Q: What does HSE06 give for the H interstitial (H_i) in MgAl2O4 spinel (Fd-3m) (Δμ_i = 0 for all elements, relative to the elemental phases) (remark: a lower state may be missing; not checked against measurements)?
A: The ΔH_f (E_F = E_VBM + E_g/2) is 1.44 eV, the preferred defect charge q with the electron chemical potential at mid-gap is 1 e, the energy of formation for net charge +1 with the electron chemical potential at the VBM is -2.15 eV and the energy of formation for net charge -1 with the electron chemical potential at the VBM is 8.01 eV.

Q: What does rev-vdW-DF2 with HSE06 band edges give for Al substituting for Ti (AlTi) in rutile TiO2 (P4_2/mnm) (Δμ_i = 0 for all elements, relative to the elemental phases) (remark: not checked against measurements)?
A: The ΔH_f (E_F = E_VBM + E_g/2) is 1.31 eV and the preferred defect charge q with the electron chemical potential at mid-gap is -1 e.

Task: estimate the HSE06 result for B substituting for Si (BSi) in FeSi-type RuSi (P2_13) (Δμ_i = 0 for all elements, relative to the elemental phases) (remark: an unsure finite-size correction; not checked against measurements).
Answer: ΔH_f (E_F = E_VBM + E_g/2) 1.94 eV, preferred defect charge q with the electron chemical potential at mid-gap -1 e and energy of formation for net charge -1 with the electron chemical potential at the VBM 2.31 eV

Task: estimate the r2SCAN with HSE06 band edges result for Mg substituting for Al (MgAl) in α-Al2O3 (R-3c) (Δμ_i = 0 for all elements, relative to the elemental phases) (remark: not checked against measurements).
Answer: ΔH_f (E_F = E_VBM + E_g/2) 1.10 eV and preferred defect charge q with the electron chemical potential at mid-gap -1 e

Q: What does rev-vdW-DF2 with HSE06 band edges give for Sr on In's site in bixbyite In2O3 (Ia-3) (on the 8a site with 6 O neighbours at a mean 2.18 Å, with the pure elements as reservoirs) (remark: not checked against measurements)?
A: The ΔH_f (E_F = E_VBM + E_g/2) is -0.22 eV and the preferred defect charge q with the electron chemical potential at mid-gap is -1 e.

Task: estimate the HSE06 result for Se on As's site in CuAu-ordered GaAlAs2 (P-4m2) (an ordered alloy, with the pure elements as reservoirs) (remark: not checked against measurements).
Answer: ΔH_f (E_F = E_VBM + E_g/2) -0.24 eV, preferred defect charge q with the electron chemical potential at mid-gap 1 e and energy of formation for net charge +1 with the electron chemical potential at the VBM -1.16 eV

Q: What does HSE06 give for P substituting for Zr (PZr) in monoclinic ZrO2 (Δμ_i = 0 for all elements, relative to the elemental phases) (remark: a hybrid suits this metal reservoir poorly; not checked against measurements)?
A: The ΔH_f (E_F = E_VBM + E_g/2) is 5.99 eV, the preferred defect charge q with the electron chemical potential at mid-gap is 1 e, the energy of formation for net charge +1 with the electron chemical potential at the VBM is 3.36 eV and the energy of formation for net charge -1 with the electron chemical potential at the VBM is 9.96 eV.

Q: What does HSE06 give for Na substituting for Ge (NaGe) in orthorhombic GeSe (Δμ_i = 0 for all elements, relative to the elemental phases) (remark: not checked against measurements)?
A: The ΔH_f (E_F = E_VBM + E_g/2) is -1.61 eV, the preferred defect charge q with the electron chemical potential at mid-gap is -1 e and the energy of formation for net charge -1 with the electron chemical potential at the VBM is -0.93 eV.

Q: What does r2SCAN with HSE06 band edges give for Si on O's site in ferroelectric LiTaO3 (R3c) (with the pure elements as reservoirs) (remark: an unsure finite-size correction; not checked against measurements)?
A: The ΔH_f (E_F = E_VBM + E_g/2) is 0.22 eV and the preferred defect charge q with the electron chemical potential at mid-gap is 6 e.

Task: estimate the rev-vdW-DF2 with HSE06 band edges result for Sc substituting for Mo (ScMo) in 2H-MoS2 (Δμ_i = 0 for all elements, relative to the elemental phases) (remark: not checked against measurements).
Answer: ΔH_f (E_F = E_VBM + E_g/2) -0.35 eV and preferred defect charge q with the electron chemical potential at mid-gap -1 e

Task: estimate the HSE06 result for Si substituting for As (SiAs) in zinc-blende GaAs (Δμ_i = 0 for all elements, relative to the elemental phases) (remark: not checked against measurements).
Answer: ΔH_f (E_F = E_VBM + E_g/2) 1.27 eV, preferred defect charge q with the electron chemical potential at mid-gap -1 e, energy of formation for net charge 0 with the electron chemical potential at the VBM 1.77 eV and energy of formation for net charge -1 with the electron chemical potential at the VBM 1.95 eV

Q: What does rev-vdW-DF2 with HSE06 band edges give for Mo substituting for Si (MoSi) in orthorhombic N2 O1 Si2 (Cmc2_1) (Δμ_i = 0 for all elements, relative to the elemental phases) (remark: not checked against measurements)?
A: The ΔH_f (E_F = E_VBM + E_g/2) is 4.76 eV and the preferred defect charge q with the electron chemical potential at mid-gap is 0.00 e.

Q: What does HSE06 give for B substituting for F (BF) in trigonal YOF (Δμ_i = 0 for all elements, relative to the elemental phases) (remark: not checked against measurements)?
A: The ΔH_f (E_F = E_VBM + E_g/2) is 6.16 eV, the preferred defect charge q with the electron chemical potential at mid-gap is 4 e, the energy of formation for net charge +4 with the electron chemical potential at the VBM is -7.09 eV, the energy of formation for net charge +2 with the electron chemical potential at the VBM is 1.31 eV, the energy of formation for net charge +1 with the electron chemical potential at the VBM is 5.88 eV and the energy of formation for net charge 0 with the electron chemical potential at the VBM is 10.69 eV.

Q: What does r2SCAN with HSE06 band edges give for Mg substituting for Sr (MgSr) in cubic SrTiO3 (Pm-3m) (Δμ_i = 0 for all elements, relative to the elemental phases) (remark: not checked against measurements)?
A: The ΔH_f (E_F = E_VBM + E_g/2) is 2.51 eV and the preferred defect charge q with the electron chemical potential at mid-gap is 0.00 e.

Q: What does rev-vdW-DF2 with HSE06 band edges give for the H interstitial (H_i) in tungstenite (WS2) (P6_3/mmc) (Δμ_i = 0 for all elements, relative to the elemental phases) (remark: not checked against measurements)?
A: The ΔH_f (E_F = E_VBM + E_g/2) is 1.67 eV and the preferred defect charge q with the electron chemical potential at mid-gap is 1 e.

Q: What does HSE06 give for Si on Se's site in zinc-blende ZnSe (F-43m) (with the pure elements as reservoirs) (remark: not checked against measurements)?
A: The ΔH_f (E_F = E_VBM + E_g/2) is 4.55 eV, the preferred defect charge q with the electron chemical potential at mid-gap is 0.00 e, the energy of formation for net charge +4 with the electron chemical potential at the VBM is 2.76 eV, the energy of formation for net charge +2 with the electron chemical potential at the VBM is 3.44 eV, the energy of formation for net charge 0 with the electron chemical potential at the VBM is 4.55 eV and the energy of formation for net charge -1 with the electron chemical potential at the VBM is 5.84 eV.

Task: estimate the r2SCAN with HSE06 band edges result for interstitial Fe in Cu2O (Pn-3m) (with the pure elements as reservoirs) (remark: a lower state may be missing; not checked against measurements).
Answer: ΔH_f (E_F = E_VBM + E_g/2) 2.08 eV and preferred defect charge q with the electron chemical potential at mid-gap 1 e

Task: estimate the rev-vdW-DF2 with HSE06 band edges result for interstitial O in zinc-blende GaP (F-43m) (with the pure elements as reservoirs) (remark: a lower state may be missing; not checked against measurements).
Answer: ΔH_f (E_F = E_VBM + E_g/2) -1.37 eV and preferred defect charge q with the electron chemical potential at mid-gap 0.00 e

Task: estimate the rev-vdW-DF2 with HSE06 band edges result for Mg substituting for Al (MgAl) in cubic ordered In0.75Al0.25As (P-43m) (ordered compound, μ_i set to the pure elements) (remark: not checked against measurements).
Answer: ΔH_f (E_F = E_VBM + E_g/2) 0.42 eV and preferred defect charge q with the electron chemical potential at mid-gap -1 e

Task: estimate the r2SCAN with HSE06 band edges result for the Al interstitial (Al_i) in wurtzite InN (Δμ_i = 0 for all elements, relative to the elemental phases) (remark: an unsure finite-size correction; a lower state may be missing; not checked against measurements).
Answer: ΔH_f (E_F = E_VBM + E_g/2) -1.41 eV and preferred defect charge q with the electron chemical potential at mid-gap 3 e

Q: What does HSE06 give for Ru substituting for Ge (RuGe) in zinc-blende Ge0.5Si0.5 (F-43m) (Δμ_i = 0 for all elements, relative to the elemental phases) (remark: a hybrid suits this metal reservoir poorly; not checked against measurements)?
A: The ΔH_f (E_F = E_VBM + E_g/2) is 0.72 eV, the preferred defect charge q with the electron chemical potential at mid-gap is 0.00 e, the energy of formation for net charge 0 with the electron chemical potential at the VBM is 0.72 eV and the energy of formation for net charge -1 with the electron chemical potential at the VBM is 1.63 eV.

Q: What does rev-vdW-DF2 with HSE06 band edges give for Sn substituting for W (SnW) in 2H-WSe2 (P6_3/mmc) (Δμ_i = 0 for all elements, relative to the elemental phases) (remark: not checked against measurements)?
A: The ΔH_f (E_F = E_VBM + E_g/2) is 3.90 eV and the preferred defect charge q with the electron chemical potential at mid-gap is -1 e.

Task: estimate the r2SCAN with HSE06 band edges result for the Al interstitial (Al_i) in monoclinic O3 W1 (P2_1/c) (Δμ_i = 0 for all elements, relative to the elemental phases) (remark: a lower state may be missing; not checked against measurements).
Answer: ΔH_f (E_F = E_VBM + E_g/2) -6.86 eV and preferred defect charge q with the electron chemical potential at mid-gap 3 e

Q: What does rev-vdW-DF2 with HSE06 band edges give for Cu substituting for Ti (CuTi) in rhombohedral O6 Pb2 Ti1 Zr1 (R3m) (Δμ_i = 0 for all elements, relative to the elemental phases) (remark: not checked against measurements)?
A: The ΔH_f (E_F = E_VBM + E_g/2) is 7.91 eV and the preferred defect charge q with the electron chemical potential at mid-gap is -2 e.

Q: What does rev-vdW-DF2 with HSE06 band edges give for Pt substituting for Si (PtSi) in 3C-SiC (Δμ_i = 0 for all elements, relative to the elemental phases) (remark: not checked against measurements)?
A: The ΔH_f (E_F = E_VBM + E_g/2) is 4.87 eV and the preferred defect charge q with the electron chemical potential at mid-gap is 1 e.

Task: estimate the rev-vdW-DF2 with HSE06 band edges result for the Cu interstitial (Cu_i) in 2H-MoTe2 (Δμ_i = 0 for all elements, relative to the elemental phases) (remark: a lower state may be missing; not checked against measurements).
Answer: ΔH_f (E_F = E_VBM + E_g/2) 1.00 eV and preferred defect charge q with the electron chemical potential at mid-gap 1 e

Task: estimate the rev-vdW-DF2 with HSE06 band edges result for S substituting for O (SO) in orthorhombic ordered Hf0.5Zr0.5O2 (Cmmm) (4j site, 2 Hf + 1 Zr neighbors, d_avg = 2.10 Å, Δμ = 0 for all elements) (remark: not checked against measurements).
Answer: ΔH_f (E_F = E_VBM + E_g/2) 4.62 eV and preferred defect charge q with the electron chemical potential at mid-gap 0.00 e

Q: What does r2SCAN with HSE06 band edges give for In substituting for Li (InLi) in trigonal LiNbO3 (Δμ_i = 0 for all elements, relative to the elemental phases) (remark: not checked against measurements)?
A: The ΔH_f (E_F = E_VBM + E_g/2) is 0.35 eV and the preferred defect charge q with the electron chemical potential at mid-gap is 2 e.

Q: What does rev-vdW-DF2 with HSE06 band edges give for La substituting for As (LaAs) in alpha-As2Se3 (3-fold Se-coordinated 4e site, d_avg = 2.42 Å, each μ fixed at its elemental-phase value) (remark: not checked against measurements)?
A: The ΔH_f (E_F = E_VBM + E_g/2) is -4.00 eV and the preferred defect charge q with the electron chemical potential at mid-gap is 0.00 e.

Task: estimate the r2SCAN with HSE06 band edges result for the As interstitial (As_i) in low quartz (SiO2) (Δμ_i = 0 for all elements, relative to the elemental phases) (remark: a lower state may be missing; not checked against measurements).
Answer: ΔH_f (E_F = E_VBM + E_g/2) 5.13 eV and preferred defect charge q with the electron chemical potential at mid-gap 0.00 e

Task: estimate the r2SCAN with HSE06 band edges result for Se on a lattice site (SeSi) in diamond cubic Si (Δμ_i = 0 for all elements, relative to the elemental phases) (remark: not checked against measurements).
Answer: ΔH_f (E_F = E_VBM + E_g/2) 1.22 eV and preferred defect charge q with the electron chemical potential at mid-gap 1 e

Q: What does rev-vdW-DF2 with HSE06 band edges give for As substituting for Ba (AsBa) in tetragonal BaTiO3 (P4mm) (Δμ_i = 0 for all elements, relative to the elemental phases) (remark: the perfect host is probably unstable at 0 K; not checked against measurements)?
A: The ΔH_f (E_F = E_VBM + E_g/2) is 4.65 eV and the preferred defect charge q with the electron chemical potential at mid-gap is 1 e.